Calculated properties

1. FeAgK2F6 in Fm-3m: r2SCAN+U number of electrons in occupied 2p states per F atom 5.7, occupied F 2p band center relative to the valence band maximum -4.32 eV
2. PtSi2 in Cmce: DFT (r2SCAN) N(EF) 0.23 per eV per atom